Computed values

4H-SiC, complex of fluorine at an interstitial site and substitutional oxygen on the carbon site (F_i–O_C), 4H polytype, charge 0, spin 1/2, on the quasi-cubic site of C, about Cs symmetry, nucleus: Si with 4 C at 1.88 to 1.89 Å, 5.0 Å from the atom with the most spin, mean of 2 alike
functional: PBEsol on HSE06 geometries
net unpaired spin inside the atomic Voronoi polyhedron: 0.006 electrons

fluorinated rutile SnO2(110) slab with 9.3 surface F per nm², ligand transfer F* + AlCl(CH3)2 → CH3* + AlFCl(CH3), which hands CH3 to a top Sn atom (originally bonded to 5 O and 1 F), 1.29 nm² cell
functional: r²SCAN+rVV10
remark: this method missed its lab check on barriers; a barrierless path may exist; a higher saddle may lie on the way; a lower path may exist; its electronic state is in doubt; much of the barrier may be the way back from a partly reacted state; other bonds change too; sensitive to the slab's thickness; the path was followed in a higher electronic state
transition-state energy relative to the initial state of the path: 1.96 eV